Simulation summary

Calculations on CsNdO2 [R-3m] (under 4 GPa pressure) with r2SCAN+SOC yield a magnetic moment per atom of 0.75 μB per atom.